DFT results

* dehydrated a-SiO2 surface carrying free OH groups (1.4 per nm²) alongside strained, exposed Si atoms, C atom (bonded to H, 2 C and N; one of 2 alike) of intact adsorbed SiH3(NiPr2), adsorption density 0.69 nm⁻²: HSE06 ΔSCF on r2SCAN+rVV10 geometries (remark: not checked against measurements; one small patch, and a learned potential made the glass; the surface is metastable, as it has a lower form; at best metastable, as a reacted form is lower) core-level C 1s binding-energy shift (relative to C bonded to H, N and 2 C in gaseous SiH3(NiPr2)) 0.60 eV
* gaseous InEt3, name: triethylindium: ωB97M-V//ωB97X-D3(BJ) C 2p component of the MO emptied upon vertical ionization 70 %, In 5p component of the MO emptied upon vertical ionization 12 %, H 1s component of the MO emptied upon vertical ionization 11 %, r_rms (ionized orbital, vertical ionization) 2.2 Å
* monoclinic HfO2, complex of the N interstitial and O-site F, global-minimum configuration found for each charge state: DD-r2SCAN (remark: not checked against measurements) V_rel (q = 0) 7.1 Å3, slope of the defect formation energy versus biaxial strain in the (001) plane (tensile positive) for charge state 0 -8 meV/%, strain derivative of the defect formation energy under uniaxial tension along [100], charge state 0 -45 meV/%
* gaseous GeH2I, name: iodogermyl radical: ωB97M-V//ωB97X-D3(BJ) (remark: not checked against measurements) IE_v 8.48 eV, IE_ad 7.69 eV, EA (adiabatic) 2.55 eV